Computed values

In4P3Sb [P3m1] / PBEsol / V/N: 27.5 A^3/atom
InAlPAs [Cm] / LDA / computed energy gap: 1.05 eV
MoTa2V3C3 [P3m1] / optPBE-vdW / computed energy gap: 0.00 eV
NaLiCdO2 [C2/m], biaxially strained by +1.5% in the (001) plane / MACE-MPA-0 (machine-learned potential) / lowest zone-center optical phonon frequency (negative if imaginary): 54.88 cm^-1
Ba2GaTaO6 [Fm-3m] / B1WC / computed minimum direct energy gap: 5.424 eV
corundum-type Ga2O3, +1.5% [1-100] uniaxial strain / r2SCAN / mean transverse normal strain: -0.453 %
MgHfPtZn [F-43m] / HSE06 / heat of formation: -0.70 eV atom⁻¹
Ni2In3 [P-3m1] / PBEsol / ρ_0 × λ (∥ c): 18.52 10⁻¹⁶ Ω m²
SrCaAu2Ga2 [P-3m1], +0.75% [1-100] uniaxial strain / AM05 / electronic DOS in a window of about ±0.2 eV centered on the Fermi energy: 0.555 states/eV per atom
SrBaSeTe [R3m] / v2-sregTM / computed minimum direct energy gap: 2.301 eV
Li2BaZrO4 [I-42m] / PBEsol / electron band mass: 0.68 m_0
HfTaAu [P4/nmm] / MACE-MPA-0 (machine-learned potential) / bulk elastic modulus: 170 GPa
B2 AuMg, +2.25% biaxial strain in (001), no Poisson relaxation / WC / computed energy gap: 0.00 eV
Li2CdSnBr6 [R3], biaxially strained by +1.5% in the (10-10) plane / HSE06 / computed minimum direct energy gap: 3.486 eV / energy difference ΔE with respect to the unstrained lattice: 1.418 meV per atom / average in-plane normal stress (+ tensile, − compressive): 0.535 GPa
ZnAl2SnN4 [I-4] / LDA / electron band mass: 0.22 m_0
ScInAl2N4 [C2/m], biaxially strained by -1% in the (001) plane / MACE-MPA-0 (machine-learned potential) / V/N: 10.2 A^3/atom
CaSnSb2O8 [Cmmm] / MACE-MPA-0 (machine-learned potential) / bulk elastic modulus: 144 GPa
In2AlBAs4 [Amm2] / PBEsol (remark: without LO-TO splitting) / maximum zone-center phonon frequency (no LO-TO splitting): 527 cm^-1
MgHgZn2O4 [Pmm2] / HSE06 / computed energy gap: 1.49 eV
B2 CoFe [Pm-3m], biaxially strained by -2.4% in the (110) plane / r2SCAN+SOC / net magnetic moment μ: 2.38 Bohr magnetons per atom; vs experiment: unstrained CoFe (CsCl type (B2), Pm-3m): saturation moment per atom 2.35 μB (atomically ordered)
ScAgCuIn [F-43m] / HISS (remark: without LO-TO splitting) / maximum zone-center phonon frequency (no LO-TO splitting): 220 cm^-1
HfZr3Al4 [Cm] / HSEsol / V/N: 19.0 A^3/atom
Pb4GeSn3 [Amm2], biaxially strained by -2.4% in the (010) plane / LDA / V/N: 34.6 A^3/atom
Cd2SSe [P-4m2], +4.5% biaxial strain in the (110) plane / evGW@r2SCAN / computed minimum direct energy gap: 1.573 eV